W$_3$SiN$_5$ (C2/m) was studied in r²SCAN, where its largest atomic magnetic moment equals 0.55 μB, its μ_0M_s equals 0.00 T, its spin polarization ratio at the Fermi energy (absolute value) equals 0.00 % and its E(lowest non-FM order) − E(FM) equals -76 meV per magnetic atom.

Within r2SCAN+U+rVV10, RuCrSbO$_7$ (P$\bar{1}$) (remark: the magnetic order is undecided) is found to have a largest atomic magnetic moment of 2.16 μB, a μ_0M_s of 0.00 T, a spin polarization ratio at the Fermi energy (absolute value) of 0.00 % and an E(lowest non-FM order) − E(FM) of -6 meV per magnetic atom.

Cu$_4$PdNiMn$_2$ (P4/mmm) was studied in r²SCAN, where its largest atomic magnetic moment equals 3.90 μB, its μ_0M_s equals 0.00 T, its spin polarization ratio at the Fermi energy (absolute value) equals 0.00 % and its E(lowest non-FM order) − E(FM) equals -73 meV per magnetic atom.

MoTiCuS$_4$ (Imma) was studied in r²SCAN, where its largest atomic magnetic moment equals 1.59 μB, its μ_0M_s equals 0.00 T, its spin polarization ratio at the Fermi energy (absolute value) equals 0.00 % and its E(lowest non-FM order) − E(FM) equals -163 meV per magnetic atom.

Al$_2$CuMn$_2$Mo$_2$B$_2$ (Cmmm) was studied in r²SCAN, where its largest atomic magnetic moment equals 3.67 μB, its μ_0M_s equals 0.00 T, its spin polarization ratio at the Fermi energy (absolute value) equals 0.00 % and its E(lowest non-FM order) − E(FM) equals -170 meV per magnetic atom.

Within r2SCAN+U, Ni$_2$Ba$_2$O$_5$ (Aea2) is found to have a largest atomic magnetic moment of 1.81 μB, a μ_0M_s of 0.00 T and an E(lowest non-FM order) − E(FM) of -65 meV per magnetic atom.

Within r2SCAN+rVV10, InFeBiTe$_4$ (Pc) is found to have a largest atomic magnetic moment of 3.12 μB, a μ_0M_s of 0.00 T and an E(lowest non-FM order) − E(FM) of -268 meV per magnetic atom.

Fe8Ti3O16 (I-42d) was studied in r2SCAN+U, where its largest atomic magnetic moment equals 3.85 μB, its μ_0M_s equals 0.00 T and its E(lowest non-FM order) − E(FM) equals -44 meV per magnetic atom.

Within r²SCAN, Zn$_4$Co$_3$ (R$\bar{3}$m) (remark: the magnetic order is undecided) is found to have a largest atomic magnetic moment of 1.89 μB, a μ_0M_s of 0.70 T, a spin polarization ratio at the Fermi energy (absolute value) of 51 % and an E(lowest non-FM order) − E(FM) of 3 meV per magnetic atom.

V$_2$SnO$_5$ (C2/c) was studied in r2SCAN+U+rVV10, where its largest atomic magnetic moment equals 1.49 μB, its μ_0M_s equals 0.11 T and its E(lowest non-FM order) − E(FM) equals -8 meV per magnetic atom.

V$_2$OS$_3$ (P$\bar{6}$m2) was studied in r2SCAN+rVV10 (remark: the magnetic order is undecided), where its largest atomic magnetic moment equals 1.10 μB, its μ_0M_s equals 0.13 T, its spin polarization ratio at the Fermi energy (absolute value) equals 68 % and its E(lowest non-FM order) − E(FM) equals -1 meV per magnetic atom.

Cu$_2$Nd$_2$O$_5$ (Pbam) was studied in r²SCAN (remark: 4f moments left out), where its largest atomic magnetic moment equals 0.52 μB, its μ_0M_s equals 0.00 T and its E(lowest non-FM order) − E(FM) equals -98 meV per magnetic atom.

MnPdGe2 (P21) was studied in r²SCAN, where its largest atomic magnetic moment equals 3.22 μB, its μ_0M_s equals 0.00 T, its spin polarization ratio at the Fermi energy (absolute value) equals 0.00 % and its E(lowest non-FM order) − E(FM) equals -37 meV per magnetic atom.

Within r²SCAN, Ru$_2$NdO$_5$ (Pnma) (remark: 4f moments left out; the magnetic order is undecided) is found to have a largest atomic magnetic moment of 0.34 μB and an E(lowest non-FM order) − E(FM) of 0.0 meV per magnetic atom.

Within r2SCAN+U+rVV10, VLaF$_7$ (C2/c) (remark: the magnetic order is undecided) is found to have a largest atomic magnetic moment of 0.77 μB, a μ_0M_s of 0.10 T and an E(lowest non-FM order) − E(FM) of 0.0 meV per magnetic atom.

SrGe2VO6 (Pbcn) was studied in r2SCAN+U, where its largest atomic magnetic moment equals 2.25 μB, its μ_0M_s equals 0.00 T and its E(lowest non-FM order) − E(FM) equals -40 meV per magnetic atom.

Within r2SCAN+rVV10, Pd$_5$Cu$_4$Rb$_6$S$_{12}$ (C2/m) is found to have a largest atomic magnetic moment of 0.38 μB, a μ_0M_s of 0.00 T and an E(lowest non-FM order) − E(FM) of -15 meV per magnetic atom.

PbPd$_9$ (P4/mmm) was studied in r²SCAN (remark: the magnetic order is undecided), where its largest atomic magnetic moment equals 0.44 μB, its μ_0M_s equals 0.14 T, its spin polarization ratio at the Fermi energy (absolute value) equals 51 % and its E(lowest non-FM order) − E(FM) equals 0.0 meV per magnetic atom.

Pd$_5$Ni$_3$Se$_2$ (P1) was studied in r²SCAN (remark: the magnetic order is undecided), where its largest atomic magnetic moment equals 0.16 μB, its μ_0M_s equals 0.04 T, its spin polarization ratio at the Fermi energy (absolute value) equals 11 % and its E(lowest non-FM order) − E(FM) equals 0.0 meV per magnetic atom.

Pd$_7$Ni$_2$Te (C2/m) was studied in r²SCAN (remark: the magnetic order is undecided), where its largest atomic magnetic moment equals 1.14 μB, its μ_0M_s equals 0.00 T, its spin polarization ratio at the Fermi energy (absolute value) equals 0.00 % and its E(lowest non-FM order) − E(FM) equals -1 meV per magnetic atom.

Pd$_5$Ni (P$\bar{3}$m1) was studied in r²SCAN, where its largest atomic magnetic moment equals 1.14 μB, its μ_0M_s equals 0.37 T, its spin polarization ratio at the Fermi energy (absolute value) equals 64 % and its E(lowest non-FM order) − E(FM) equals 8 meV per magnetic atom.

Zn$_2$PdCo$_2$ (P4/nmm) was studied in r²SCAN (remark: the magnetic order is undecided), where its largest atomic magnetic moment equals 2.10 μB, its μ_0M_s equals 0.67 T, its spin polarization ratio at the Fermi energy (absolute value) equals 47 % and its E(lowest non-FM order) − E(FM) equals 2 meV per magnetic atom.

Cr$_5$La$_5$O$_{14}$ (C2/c) was studied in r2SCAN+U, where its largest atomic magnetic moment equals 2.68 μB and its E(lowest non-FM order) − E(FM) equals -169 meV per magnetic atom.

Within r²SCAN, chromium(III) carbodiimide (R$\bar{3}$c) is found to have a largest atomic magnetic moment of 2.48 μB, a μ_0M_s of 0.57 T and an E(lowest non-FM order) − E(FM) of 22 meV per magnetic atom.

RuCa$_3$ (R$\bar{3}$m) was studied in r²SCAN (remark: the magnetic order is undecided), where its largest atomic magnetic moment equals 0.03 μB, its μ_0M_s equals 0.01 T and its spin polarization ratio at the Fermi energy (absolute value) equals 5 %.

CuFe$_2$Hf$_5$ (P4/mmm) was studied in r²SCAN (remark: the magnetic order is undecided), where its largest atomic magnetic moment equals 1.43 μB, its μ_0M_s equals 0.15 T, its spin polarization ratio at the Fermi energy (absolute value) equals 8 % and its E(lowest non-FM order) − E(FM) equals 0.0 meV per magnetic atom.

Within r2SCAN+U, IrFeNa$_2$O$_6$ (R$\bar{3}$) (remark: the magnetic order is undecided) is found to have a largest atomic magnetic moment of 3.93 μB, a μ_0M_s of 0.32 T, a spin polarization ratio at the Fermi energy (absolute value) of 100 % and an E(lowest non-FM order) − E(FM) of 2 meV per magnetic atom.

Within r2SCAN+rVV10, Ti$_2$CoTe$_5$ (P$\bar{3}$m1) is found to have a largest atomic magnetic moment of 2.13 μB, a μ_0M_s of 0.06 T and a spin polarization ratio at the Fermi energy (absolute value) of 8 %.

MgCoS2 (Cm) was studied in r2SCAN+rVV10, where its largest atomic magnetic moment equals 2.15 μB, its μ_0M_s equals 0.00 T and its spin polarization ratio at the Fermi energy (absolute value) equals 0.00 %.

Within r2SCAN+rVV10, NiTa$_2$O$_4$Se$_2$ (Pmm2) is found to have a largest atomic magnetic moment of 0.96 μB, a μ_0M_s of 0.00 T, a spin polarization ratio at the Fermi energy (absolute value) of 0.00 % and an E(lowest non-FM order) − E(FM) of -46 meV per magnetic atom.

Within r2SCAN+rVV10, MoVTiSe$_5$ (P$\bar{1}$) is found to have a largest atomic magnetic moment of 2.13 μB, a μ_0M_s of 0.00 T, a spin polarization ratio at the Fermi energy (absolute value) of 42 % and an E(lowest non-FM order) − E(FM) of -12 meV per magnetic atom.

Cu4MnTiO6 (Cm) was studied in r2SCAN+U, where its largest atomic magnetic moment equals 3.33 μB, its μ_0M_s equals 0.00 T and its E(lowest non-FM order) − E(FM) equals -22 meV per magnetic atom.